With PBEsol, we obtain for a Cs$_{3}$ClBr$_{2}$(10$\bar{1}$0) slab [P$\bar{3}$m1] (thickness t = 4.3 Å) an ionisation energy of 5.00 eV.
With PBEsol, we obtain for a Ba$_{5}$Sr$_{4}$(100) slab [I4/mmm] (thickness t = 21.5 Å) a workfunction of 2.41 eV.
With HSE06, we obtain for a neutral O interstitial in Ca2YCu2 [P4/mbm] (30-atom cell) a DOS near E$_{F}$ (about ±0.4 eV) of 0.521 states/eV per atom.
With HSE12s, we obtain for Cu2MoSe4 [I-42m] a calculated band gap of 1.50 eV.
Calculations on BeCdPb$_{2}$As$_{4}$ [I$\bar{4}$2m] with vdW-DF3-opt2 (remark: doubtful: it includes the strain energy of another functional's geometry) yield a formation energy of 0.00 eV/atom.
With PBEsol, we obtain for a ZrTaAlC(10$\bar{1}$0) slab [P6$_{3}$mc] (thickness t = 8.2 Å) a surface energy σ of 2.77 J/m².
With HSE06, we obtain for a neutral interstitial oxygen atom (O$_\text{i}$) in In$_{4}$Ga$_{3}$BP$_{8}$ [P2] (relative to the pure elements, supercell of 32 atoms) (remark: doubtful: it includes the strain energy of another functional's geometry) a formation enthalpy of -2.10 eV.
With r²SCAN+rVV10, we obtain for a 2D sheet of MoTlOI$_{4}$ [C2] (1-layer) (remark: not the ground state) a calculated band gap of 0.79 eV.
Calculations on iodine at the chlorine position (I$_\text{Cl}$) (site 1 of 2) in Bi$_{2}$STeCl$_{2}$ [P3m1] (1 out of 8) with SevenNet-l3i5+D3(BJ) (machine-learned potential) yield an energy of substitution of 0.58 eV.
Calculations on Cd3HgZn2Te6 [P3m1] with HSE06 yield a calculated widest DOS gap near the Fermi level E$_{F}$ of 1.175 eV and a calculated E$_{gap}$ (HOMO-LUMO) of 1.175 eV.
Calculations on the neutral carbon vacancy (V$_\text{C}$) (next to 3 Mo and 3 Ta) in Ta$_{2}$WMoC$_{4}$ [P3m1] (32-atom host supercell) with r²SCAN+D3(BJ)-ATM+SOC yield a DOS near E$_{F}$ (about ±0.4 eV) of 0.391 states/eV per atom.
Calculations on a neutral Ti vacancy (site 4 of 5) in Ti5NbC2N4 [P3m1] (48-atom cell) with r2SCAN (remark: doubtful: the cells may differ in a second way, such as a distortion that only some of them made, so their differences needn't come from the stated change) yield a maximum change in position of a host atom of 0.124 Å.
With LDA, we obtain for boron at the silicon position (B$_\text{Si}$) (site 4 of 6) in Si$_{6}$Ge$_{5}$Sn [Pm] (1 out of 24) (remark: doubtful: it includes the strain energy of another functional's geometry) an energy of substitution of 0.75 eV.
Calculations on YCr$_{6}$Ge$_{6}$ [P6/mmm] with PBEsol yield a DOS near E$_{F}$ (about ±0.4 eV) of 0.805 states/eV per atom.
With LDA, we obtain for the (100) surface of Mg2CdZn2Se5 [Imm2] (6.2 Å film) (remark: doubtful: it includes the strain energy of another functional's geometry) a surface energy σ of 0.59 J/m².
Calculations on Ni$_{2}$AgSn [Ama2] with rMS-RPBEl (remark: doubtful: it includes the strain energy of another functional's geometry) yield a formation energy of 0.00 eV/atom.
With HSE06, we obtain for an YZr$_{4}$N$_{4}$(001) slab [I4/m] (thickness t = 9.1 Å) a calculated band gap of 0.00 eV.
With WC, we obtain for FeCo$_{5}$Ni$_{2}$ [I4/mmm] (remark: doubtful: it includes the strain energy of another functional's geometry) a formation energy of 0.02 eV/atom.
With PBEsol, we obtain for copper at the silicon position (Cu$_\text{Si}$) in Hf$_{5}$Si$_{3}$ [P6$_{3}$/mcm] (1 out of 12) a DOS near E$_{F}$ (about ±0.4 eV) of 0.520 states/eV per atom.
Calculations on Cs2RuCl4Br2 [I4/mmm, tetragonal] with PBEsol yield a formation energy of -1.28 eV/atom.
Calculations on a MoPt$_{3}$Ni$_{3}$(0001) slab [P6$_{3}$/m] (thickness t = 10.7 Å) with r2SCAN yield a workfunction of 5.30 eV.
Calculations on NbW3Mo8 [Cmmm] with optB88-vdW yield a DOS near E$_{F}$ (about ±0.4 eV) of 0.592 states/eV per atom.
Calculations on a SnGe$_{3}$S$_{2}$Se$_{2}$(11$\bar{2}$0) slab [R3m] (thickness t = 3.9 Å) with HSEsol yield an ionisation energy of 5.34 eV.
With r²SCAN+rVV10, we obtain for the (10-10) surface of MgSc2N [P63/mmc] (8.3 Å film) a DOS near E$_{F}$ (about ±0.2 eV) of 0.902 states/eV per atom.